Calculations on Ca<sub>2</sub>AuZn<sub>5</sub> (Cmcm) with DFT-r2SCAN yield a shortest Zn–Zn distance of 2.49 Å, a nearest-neighbour Au–Zn distance of 2.59 Å and a nearest-neighbour Ca–Zn distance of 3.07 Å.
Calculations on Ca<sub>2</sub>Co<sub>3</sub>Ir<sub>2</sub>B<sub>4</sub> (Fmmm) with DFT-r2SCAN yield a nearest-neighbour Co–B distance of 2.01 Å, a nearest-neighbour Ir–B distance of 2.17 Å and a nearest-neighbour Ca–B distance of 2.78 Å.